We ran PBEsol on Al5 Cu6 Ta1 (Cmmm) (ε_biax = +2.4% in the (001) plane, all other strains zero) and found that its electronic density of states near the Fermi level (within about 0.4 eV) is 0.409 states/eV per atom, its energy difference ΔE with respect to the unstrained lattice is 12.70 meV/atom and its ⟨σ∥⟩ (tension positive) is 5.953 GPa. When C3 Ge4 Pb1 Si6 (R3m) is calculated with r2SCAN, the electronic density of states near the Fermi level (within about 0.4 eV) is 0.090 states/eV per atom. When Au2 Bi1 F8 Sr1 (P-1) is calculated with vdW-DF-cx, the electronic density of states near the Fermi level (within about 0.4 eV) is 0.433 states/eV per atom. When In2Al4N3As3 (P3m1) (+3% shear strain between [0001] and [1-100]) is calculated with r2SCAN, the electronic density of states near the Fermi level (within about 0.4 eV) is 0.069 states/eV per atom, the energy difference ΔE with respect to the unstrained lattice is 1.803 meV/atom and the shear stress component is 1.086 GPa. When Al1 Cu3 In2 Rh6 (C2/m) is calculated with PBEsol, the electronic density of states near the Fermi level (within about 0.4 eV) is 0.913 states/eV per atom, the isotropic shear modulus μ (Hill approximation) is 67.56 GPa, the Young's modulus (Voigt–Reuss–Hill average) is 182.1 GPa, the Poisson's ratio (Voigt–Reuss–Hill average) is 0.348, the polycrystalline longitudinal sound velocity is 5.226 km s⁻¹ and the polycrystalline shear wave velocity is 2.526 km s⁻¹. When Ta4CoNi3Si4 (Pmm2) is calculated with PBEsol, the electronic density of states near the Fermi level (within about 0.4 eV) is 0.439 states/eV per atom. When In6 N1 Sb5 (Pmmm) is calculated with v2-sregTM, the electronic density of states near the Fermi level (within about 0.4 eV) is 0.525 states/eV per atom. When Cr1 V8 W3 (C2/m) is calculated with r2SCAN, the electronic density of states near the Fermi level (within about 0.4 eV) is 1.124 states/eV per atom. When Cr1 S6 W1 (P4/nmm) is calculated with PBEsol, the electronic density of states near the Fermi level (within about 0.4 eV) is 0.681 states/eV per atom, the DOS spin polarization near EF is 14.66 % and the largest local spin magnetic moment μ_spin is 0.333 μB. When dicobalt germanide (Co2Ge) (Pnma) (ferromagnetic) is calculated with r2SCAN, the electronic density of states near the Fermi level (within about 0.4 eV) is 0.766 states/eV per atom, the DOS spin polarization near EF is -44.57 % and the largest local spin magnetic moment μ_spin is 1.196 μB. We ran AM05+U on WVO4 (I41md) and found that its electronic density of states near the Fermi level (within about 0.4 eV) is 0.336 states/eV per atom. We ran HSE06 on ordered YAuSi0.25Ge0.75 (Cm) (ε_biax = +2.4% in the (010) plane, all other strains zero) and found that its electronic density of states near the Fermi level (within about 0.4 eV) is 0.321 states/eV per atom, its energy difference ΔE with respect to the unstrained lattice is 15.36 meV/atom and its ⟨σ∥⟩ (tension positive) is 4.662 GPa. We ran HSE06 on Au1 Ba2 K1 Sb2 (P-6m2) and found that its electronic density of states near the Fermi level (within about 0.4 eV) is 0.278 states/eV per atom. When Ga13 P2 (R-3m) is calculated with r2SCAN, the electronic density of states near the Fermi level (within about 0.4 eV) is 0.381 states/eV per atom. When AsO2 (Pmna) (at 6 GPa) is calculated with r2SCAN-L, the electronic density of states near the Fermi level (within about 0.4 eV) is 0.018 states/eV per atom. When Hf1 Se7 Sn4 Te3 (P3m1) is calculated with OFR2, the electronic density of states near the Fermi level (within about 0.4 eV) is 0.235 states/eV per atom.